Calculated properties

| Crystal | Space group | Theory | Result |
|---|---|---|---|
| BeSiP2 | I-42d | DFT (PBEsol) | softest optical mode frequency at q = 0 (negative if unstable) 177.9 cm^-1; average κ_L at 300 K 131.3 W m⁻¹ K⁻¹; basal-plane (⊥ c) lattice thermal conductivity at T = 300 K 128.2 W m⁻¹ K⁻¹; κ_L along the c axis at 300 K 137.7 W m⁻¹ K⁻¹; average κ_L at 300 K (isotopically pure) 133.2 W m⁻¹ K⁻¹ |
| LaPdGa5 | P4/mmm | DFT (PBEsol) | softest optical mode frequency at q = 0 (negative if unstable) 60.24 cm^-1; ρ_ph(300 K) in the ab plane 21.95 μΩ·cm; c-axis electron-phonon resistivity at 300 K 37.34 μΩ·cm; total EPC strength λ 0.714; 300 K electron mean free path 5.164 nm |